Simulation summary

Y-doped polar orthorhombic ZrO2 (Pca2₁) with Y on 12.5% of cation sites and charge-compensating vacancies on 3.12% of O sites, lattice-matched to the polar phase's (001) plane under +2% biaxial strain, own minimum-energy orientation, cation disorder from a single Zr28Y4O62 SQS
functional: r²SCAN
remark: not checked against measurements
min(apc, bpc, cpc): 5.058 angstrom
middle pseudocubic lattice parameter: 5.215 angstrom
maximum pseudocubic lattice parameter: 5.404 angstrom

antipolar orthorhombic (Pbca) HfO2 with Si on 3.12% of the cation sites and Ti on 3.12% of the cation sites, stress-free, one quasi-random Hf30SiTiO64 cell
functional: LDA
remark: not checked against measurements
min(apc, bpc, cpc): 4.930 angstrom
middle pseudocubic lattice parameter: 4.991 angstrom
maximum pseudocubic lattice parameter: 5.151 angstrom

antipolar o-HfO2 (Pbca) with 12.5% Al cation substitution compensated by 3.12% vacancies on the O sublattice, lattice-matched to the polar phase's (001) plane under 0% biaxial strain, own minimum-energy orientation, cation disorder from a single Hf28Al4O62 SQS
functional: LDA
remark: not checked against measurements
min(apc, bpc, cpc): 4.937 angstrom
middle pseudocubic lattice parameter: 4.943 angstrom
maximum pseudocubic lattice parameter: 5.182 angstrom

t-phase ZrO2 (P42/nmc) with 12.5% Sc (cation-site basis) and 3.12% compensating O vacancies (O-site basis), lattice-matched to the polar phase's (001) plane under 0% biaxial strain, own minimum-energy orientation, cation disorder from a single Zr28Sc4O62 SQS
functional: LDA
remark: not checked against measurements
min(apc, bpc, cpc): 5.012 angstrom
middle pseudocubic lattice parameter: 5.025 angstrom
maximum pseudocubic lattice parameter: 5.148 angstrom

Y/W co-doped tetragonal Hf0.5Zr0.5O2 (P42/nmc) with 6.25% Y and 3.12% W on the cation sites, σ = 0, single SQS configuration, Zr15Hf14Y2WO64
functional: r²SCAN
remark: not checked against measurements
min(apc, bpc, cpc): 5.092 angstrom
middle pseudocubic lattice parameter: 5.108 angstrom
maximum pseudocubic lattice parameter: 5.217 angstrom

antipolar orthorhombic (Pbca) Hf0.25Zr0.75O2 with Mg on 3.12% of the cation sites and compensating vacancies on 1.56% of the O sites, stress-free, one quasi-random Zr24Hf7MgO63 cell
functional: r²SCAN
remark: not checked against measurements
min(apc, bpc, cpc): 5.035 angstrom
middle pseudocubic lattice parameter: 5.101 angstrom
maximum pseudocubic lattice parameter: 5.252 angstrom

tetragonal (P42/nmc) Hf0.5Zr0.5O2 with Tm on 6.25% of the cation sites and compensating vacancies on 1.56% of the O sites, stress-free, one quasi-random Hf15Zr15Tm2O63 cell
functional: PBEsol
remark: not checked against measurements
min(apc, bpc, cpc): 5.070 angstrom
middle pseudocubic lattice parameter: 5.077 angstrom
maximum pseudocubic lattice parameter: 5.151 angstrom

Hf0.75Zr0.25O2 in the antipolar Pbca structure with a cation-site Ti doping level of 3.12%, σ = 0, single SQS configuration, Hf23Zr8TiO64
functional: r2SCAN+rVV10
remark: not checked against measurements
min(apc, bpc, cpc): 4.992 angstrom
middle pseudocubic lattice parameter: 5.050 angstrom
maximum pseudocubic lattice parameter: 5.221 angstrom

polar orthorhombic ZrO2 (space group 29) with a cation-site Ti fraction of 12.5%, lattice-matched to the polar phase's (001) plane under 0% biaxial strain, own minimum-energy orientation, cation disorder from a single Zr28Ti4O64 SQS
functional: PBEsol
remark: not checked against measurements
min(apc, bpc, cpc): 5.007 angstrom
middle pseudocubic lattice parameter: 5.044 angstrom
maximum pseudocubic lattice parameter: 5.241 angstrom

antipolar o-phase (Pbca) of HfO2 in which N replaces 3.12% of the host anions and charge-balancing vacancies take up 1.56% of the O sublattice, clamping: polar-phase (111) plane at -2% biaxial strain, orientation: lowest in energy for this phase, cell: Hf32O61N2
functional: r2SCAN+rVV10
remark: not checked against measurements
min(apc, bpc, cpc): 4.959 angstrom
middle pseudocubic lattice parameter: 5.038 angstrom
maximum pseudocubic lattice parameter: 5.180 angstrom

O-deficient, Ba-doped monoclinic HfO2 (P21/c), 6.25% of cation sites holding Ba and 3.12% of O sites empty for charge neutrality, lattice-matched to the polar phase's (111) plane under -2% biaxial strain, own minimum-energy orientation, cation disorder from a single Hf30Ba2O62 SQS
functional: PBEsol
remark: not checked against measurements; the monoclinic phase is strongly distorted
min(apc, bpc, cpc): 5.060 angstrom
middle pseudocubic lattice parameter: 5.171 angstrom
maximum pseudocubic lattice parameter: 5.331 angstrom

antipolar o-HfO2 (Pbca) with 6.25% Gd cation substitution compensated by 1.56% vacancies on the O sublattice, lattice-matched to the polar phase's (111) plane under -2% biaxial strain, own minimum-energy orientation, cation disorder from a single Hf30Gd2O63 SQS
functional: r2SCAN+rVV10
remark: not checked against measurements
min(apc, bpc, cpc): 4.998 angstrom
middle pseudocubic lattice parameter: 5.041 angstrom
maximum pseudocubic lattice parameter: 5.191 angstrom

Mg-Ta co-doped Pbcn Hf0.5Zr0.5O2 (3.12 cat.% Mg, 6.25 cat.% Ta), σ = 0, single SQS configuration, Zr15Hf14Ta2MgO64
functional: r²SCAN
remark: not checked against measurements
min(apc, bpc, cpc): 4.927 angstrom
middle pseudocubic lattice parameter: 5.216 angstrom
maximum pseudocubic lattice parameter: 5.724 angstrom

Si-doped monoclinic Hf0.25Zr0.75O2 (P21/c) with 6.25% of cation sites substituted, σ = 0, single SQS configuration, Zr23Hf7Si2O64
functional: HSE06
remark: not checked against measurements
min(apc, bpc, cpc): 5.129 angstrom
middle pseudocubic lattice parameter: 5.172 angstrom
maximum pseudocubic lattice parameter: 5.358 angstrom

antipolar o-Hf0.5Zr0.5O2 (Pbca) with 3.12% Ba cation substitution compensated by 1.56% vacancies on the O sublattice, lattice-matched to the polar phase's (111) plane under -2% biaxial strain, own minimum-energy orientation, cation disorder from a single Zr16Hf15BaO63 SQS
functional: LDA
remark: not checked against measurements
min(apc, bpc, cpc): 4.945 angstrom
middle pseudocubic lattice parameter: 5.018 angstrom
maximum pseudocubic lattice parameter: 5.174 angstrom

antipolar o-HfO2 (Pbca) with uncompensated V_O on 3.12% of O sites, clamping: polar-phase (001) plane at +2% biaxial strain, orientation: lowest in energy for this phase, cell: Hf32O62
functional: r2SCAN+rVV10
remark: not checked against measurements
min(apc, bpc, cpc): 4.908 angstrom
middle pseudocubic lattice parameter: 5.115 angstrom
maximum pseudocubic lattice parameter: 5.335 angstrom